crystal	space group	system	method	remark	E_f [eV]
tetragonal MgMoRh₂	P4/mmm	neutral Rh on the Mo site, 32-atom cell, μi = μi(pure element)	DFT (r2SCAN)	-	0.02
Ca3GeN	Pm-3m	neutral N vacancy, 35-atom cell, from the pure elements	hybrid DFT (HSE06)	doubtful: it includes the strain energy of another functional's geometry	0.61